HfO2(-111) (monoclinic, hydroxylated, 2.3 terminal OH nm⁻² + 2.3 bridging OH nm⁻²), surface O atom (bonded to H and Hf, and to Si of the adsorbate; donating an H bond to O; 0.1 Å below the adsorbate-free surface's top heavy atom) beside intact adsorbed Si2Cl6, adsorption density 0.76 nm⁻²
functional: PBEsol ΔSCF on r2SCAN+rVV10 geometries
remark: its lab check passed, but had no case like this; partly dissociated, with a bond stretched by over 18%; at best metastable, as a reacted form is lower
core-level O 1s binding energy (from the vacuum level of the adsorbate-free surface, calibrated to one measured line): 536.84 eV
core-level O 1s binding-energy shift (relative to the substrate's own line): 1.49 eV

OH- and H-covered (10-10) face of GaN (one OH on each topmost gallium, one H on each topmost nitrogen), etch step *Ga + *OH + HCl(g) + H2O(g) → *Ga-Cl + H2O(g) + H2O(g) (HCl turning OH into H2O, with H2O as the proton's relay), cell area 0.99 nm²
functional: RPBE//r2SCAN+rVV10
remark: not checked against measurements
co-adsorption energy of both molecules before reaction (negative if bound): -0.23 eV
reaction energy (from the separated reactants to the separated products): -0.46 eV
reaction energy (from the separated reactants to the adsorbed products, before desorption): -0.65 eV
desorption energy of both gaseous products: 0.19 eV